First-principles data

Q: What does DFT-LDA give for Fe10Si (C2/m) (spin polarisation off) (remark: doubtful: the cells may differ in a second way, such as a distortion that only some of them made, so their differences needn't come from the stated change)?
A: The near-Fermi-level density of states (DOS, window half-width ≈ 0.4 eV) is 1.452 states/eV per atom.

Q: What does HSE give for Fe2Ni2OsIr7 (Cmm2)?
A: The near-Fermi-level density of states (DOS, window half-width ≈ 0.4 eV) is 0.552 states/eV per atom, the near-E_F spin polarization is -2.04 % and the maximum local spin moment is 3.599 μB.

Q: What does r²SCAN give for Zr2TiCo2Si3 (Cmc21) (ε_biax = +2% in the (001) plane)?
A: The near-Fermi-level density of states (DOS, window half-width ≈ 0.4 eV) is 0.749 states/eV per atom, the strain-induced change in total energy is 12.70 meV per atom and the average in-plane stress (tensile positive) is 6.635 GPa.

Q: What does AM05 give for Rh4Ni3PtGe4 (P-43m) (under an applied pressure of 9 GPa)?
A: The near-Fermi-level density of states (DOS, window half-width ≈ 0.4 eV) is 0.445 states/eV per atom.

Task: estimate the r²SCAN result for CrAl2 (Pnma) (spins alternating (010) planes).
Answer: near-Fermi-level density of states (DOS, window half-width ≈ 0.4 eV) 0.447 states/eV per atom, maximum local spin moment 3.147 μB and energy difference ΔE relative to the ferromagnetically initialised solution -148.0 meV per Cr atom

Q: What does r²SCAN give for W6AgSe8 (R-3)?
A: The near-Fermi-level density of states (DOS, window half-width ≈ 0.4 eV) is 0.523 states/eV per atom, the Voigt–Reuss–Hill shear modulus is 20.26 GPa, the E_Hill is 53.92 GPa, the single-crystal elastic constant C11 is 64.54 GPa, the single-crystal elastic constant C12 is 30.38 GPa and the single-crystal elastic constant C13 is 43.10 GPa.

Q: What does GGA-PBEsol give for Pd8Ga6SnGe (R3)?
A: The near-Fermi-level density of states (DOS, window half-width ≈ 0.4 eV) is 0.215 states/eV per atom.

Q: What does GGA-PBEsol give for Rh3Cu2Ag2 (Cmcm)?
A: The near-Fermi-level density of states (DOS, window half-width ≈ 0.4 eV) is 0.945 states/eV per atom, the near-E_F spin polarization is -3.94 % and the maximum local spin moment is 0.268 μB.

Q: What does r2SCAN-L give for V9O17 (P-1) (+1.5% biaxial strain in the (001) plane, other dimensions held) (remark: doubtful: the cells may differ in a second way, such as a distortion that only some of them made, so their differences needn't come from the stated change)?
A: The near-Fermi-level density of states (DOS, window half-width ≈ 0.4 eV) is 0.468 states/eV per atom and the maximum local spin moment is 1.461 μB.

Q: What does r²SCAN give for In3TiSn2O6 (C2/m) (ordered, space group C2/m, 56% unlike pairs)?
A: The near-Fermi-level density of states (DOS, window half-width ≈ 0.4 eV) is 0.161 states/eV per atom and the energy relative to the C2/m ordering with 67% unlike pairs is -22.56 meV per atom.

Q: What does GGA-PBEsol give for Hg3Bi3Te5Se (Cm)?
A: The near-Fermi-level density of states (DOS, window half-width ≈ 0.4 eV) is 0.387 states/eV per atom.

Task: estimate the GGA-PBEsol result for Fe9Al8In4 (P1) (ε_biax = +2.25% in the (100) plane).
Answer: near-Fermi-level density of states (DOS, window half-width ≈ 0.4 eV) 0.634 states/eV per atom, near-E_F spin polarization -38.83 %, maximum local spin moment 2.138 μB, strain-induced change in total energy 10.58 meV per atom and average in-plane stress (tensile positive) 4.950 GPa

Task: estimate the r2SCAN+rVV10 result for La12NiAuIn4 (P-62m).
Answer: near-Fermi-level density of states (DOS, window half-width ≈ 0.4 eV) 1.071 states/eV per atom

Task: estimate the PBEsol+SOC result for SrCaPt6Ga4 (P6/mmm) (remark: doubtful).
Answer: near-Fermi-level density of states (DOS, window half-width ≈ 0.4 eV) 0.269 states/eV per atom

Task: estimate the GGA-PBEsol result for Sr2La2CoW2O12 (R-3m).
Answer: near-Fermi-level density of states (DOS, window half-width ≈ 0.4 eV) 0.192 states/eV per atom, near-E_F spin polarization -85.42 % and maximum local spin moment 2.527 μB

Task: estimate the r2SCAN+D3(BJ) result for Nb2Ta2S7Te (Pm).
Answer: near-Fermi-level density of states (DOS, window half-width ≈ 0.4 eV) 0.600 states/eV per atom, Voigt–Reuss–Hill shear modulus 23.97 GPa, E_Hill 61.46 GPa and Poisson's ratio (Hill) 0.282

Q: What does rVV10 give for TaWV2S8 (P3m1)?
A: The near-Fermi-level density of states (DOS, window half-width ≈ 0.4 eV) is 0.392 states/eV per atom, the near-E_F spin polarization is -22.72 %, the Voigt–Reuss–Hill shear modulus is 28.75 GPa, the E_Hill is 73.26 GPa, the single-crystal elastic constant C11 is 185.9 GPa and the single-crystal elastic constant C12 is 56.20 GPa.

Q: What does HSE give for Ti3B2O (Immm)?
A: The near-Fermi-level density of states (DOS, window half-width ≈ 0.4 eV) is 0.163 states/eV per atom.

Task: estimate the GGA-PBEsol result for pyrite-type palladium disulfide (under an applied pressure of 4 GPa).
Answer: near-Fermi-level density of states (DOS, window half-width ≈ 0.4 eV) 0.549 states/eV per atom

Task: estimate the r2SCAN+SOC result for Mo2WPt6Cu3 (Cmmm) (ε_biax = -2% in the (001) plane).
Answer: near-Fermi-level density of states (DOS, window half-width ≈ 0.4 eV) 0.515 states/eV per atom

Task: estimate the r²SCAN result for V3IrRh (Cmmm).
Answer: near-Fermi-level density of states (DOS, window half-width ≈ 0.4 eV) 0.972 states/eV per atom

Task: estimate the GFN1-xTB (tight binding) result for ZrTi5S8 (Cmmm) (-1.5% [001] uniaxial strain).
Answer: near-Fermi-level density of states (DOS, window half-width ≈ 0.4 eV) 2.932 states/eV per atom

Q: What does MS0 give for TaSi2 (tantalum disilicide) (Pnma)?
A: The near-Fermi-level density of states (DOS, window half-width ≈ 0.4 eV) is 0.404 states/eV per atom.

Task: estimate the BEEF-vdW result for PuAl3 (R-3m) (remark: not the ground state).
Answer: near-Fermi-level density of states (DOS, window half-width ≈ 0.4 eV) 1.562 states/eV per atom, near-E_F spin polarization 71.54 % and maximum local spin moment 5.144 μB